r2SCAN with HSE06 band edges predicts that Fe on the Zn site in Zn3P2S8 (P-4n2, tetragonal) (Wyck. 4h, x/a = 0, y/b = 0.5, z/c = 0.02) (remark: further charges may be stable) has a unpaired electrons (charge +1) of 5, a unpaired electrons (charge 0) of 4, a unpaired electrons (charge -1) of 3 and a unpaired electrons (charge -3) of 5.

DFT (r2SCAN) gives a (101)-oriented Mg2ZnMoN4 surface (I-42m, tetragonal) (a half layer of Zn termination above N, from the bulk band edges) an ionization potential of 5.04 eV.

r2SCAN+rVV10 with HSE06 band edges gives Cl on the O site in C9H5CrNO4 (P21/c, monoclinic) (4e site (0.45, 0.62, 0.05), in equilibrium with the decomposition products of the host) a formation energy with Fermi level in mid gap of 2.32 eV.

DFT (r2SCAN) predicts that a (10-10)-oriented Fe6Ge2B surface (P-62m, hexagonal) (Fe termination above Ge) has a tensile surface stress averaged over directions of 2.4 N/m.

hybrid DFT (HSE06) predicts that the Na vacancy in NaAlSiO4 (Pca21, orthorhombic) (Wyckoff site 4a, x = 0.02, y = 0.05, z = 0) (remark: further charges may be stable) has a transition level above valence band (0/-1) of 0.70 eV and a transition level below conduction band (0/-1) of 5.82 eV.

hybrid DFT (HSE06) predicts that Fe on the Ga site neighboring Li on the Ga site in wurtzite gallium nitride (remark: another spin is within 0.1 eV) has a net spin moment (charge 0) of 5 μB.

DFT (r2SCAN) gives a (01-12)-oriented Sr7Nb6O21 surface (R-3, rhombohedral) (SrO termination above Sr, 2 O (out of 3 O) and SrO2 and, on the other side, O (out of 3 O) termination above Nb and 2 O) a mean surface energy of 1.28 J/m² and a mean tensile surface stress averaged over directions of 0.3 N/m.

r2SCAN+rVV10 with HSE06 band edges predicts that Ge on As's site in zinc-blende InAs (F-43m) (in the growth that favours it most) has a formation energy with Fermi level at valence band top (charge 0) of 0.91 eV and a formation energy with Fermi level at valence band top (charge -1) of 1.02 eV.

hybrid DFT (HSE06) gives a (100)-oriented BaCaSn2O6 surface (Pmn21, orthorhombic) (O termination above O and 2 Sn, from the bulk band edges) an electron affinity of 3.58 eV.

r2SCAN+rVV10 predicts that the (001) surface of ReO2F3 (P21/c) (ending in O over O and F, from the bulk band edges) has an electron affinity of 5.28 eV.

r2SCAN+rVV10 with HSE06 band edges predicts that Ni on the As site in CsAsSe2 (Pbca, orthorhombic) has a unpaired electrons (charge -1) of 2 and a unpaired electrons (charge -2) of 1.

DFT (r2SCAN) gives Rh3Te2 (Cmcm, orthorhombic) a nearest neighbours (Rh–Te) of 2.63 Å.

r2SCAN with HSE06 band edges predicts that S on the O site in Sr4O(SeO3)Se2 (Pm, monoclinic) (1b (0.67, 0.5, 0.33)) has a zero phonon line (electron capture at charge +1) of 2.51 eV, a relaxation energy (electron capture at charge +1) of 0.87 eV, a mean phonon energy (electron capture at charge +1) of 30 meV, a lower bound on the Huang Rhys factor (electron capture at charge +1) of 28.7, a classical barrier to nonradiative capture (electron capture at charge +1) of 0.77 eV and an emission peak if radiative (electron capture at charge +1) of 1.64 eV.

r2SCAN+rVV10 with HSE06 band edges predicts that the N vacancy in hexagonal boron nitride has an emission width at 300 K (hole capture at charge 0) of 0.68 eV.

hybrid DFT (HSE06) gives the O vacancy in Ag2ZnO4 (I41/a, tetragonal) (remark: The perfect crystal gains by a distortion that a defect or a carrier set off in another calculation, so it is probably unstable at 0 K, and these numbers are for the undistorted form) a transition level above valence band (+2/+1) of 0.54 eV, a transition level below conduction band (+2/+1) of 1.64 eV, a transition level above valence band (+1/0) of 0.95 eV, a transition level below conduction band (+1/0) of 1.23 eV, a transition level above valence band (0/-1) of 1.20 eV and a transition level below conduction band (0/-1) of 0.98 eV.

DFT (r2SCAN) predicts that the (011) face of Cd3(BO3)2 (cadmium orthoborate) (Pnnm, orthorhombic) (O termination above CdO) has a tensile surface stress averaged over directions of 0.4 N/m.